With r2SCAN with HSE06 band edges, we obtain for K on the Mg site (K$_{\mathrm{Mg}}$) in K$_2$MgH$_4$ (I4/mmm) (remark: further charges may be stable) a (−1/+1) defect level above the top of the valence band of 1.84 eV and a (−1/+1) defect level below the bottom of the conduction band of 2.67 eV.
Calculations on O on As's site next to interstitial H in zinc-blende GaAs (F-43m) with r2SCAN yield a (0/+2) defect level above the top of the valence band of 0.10 eV.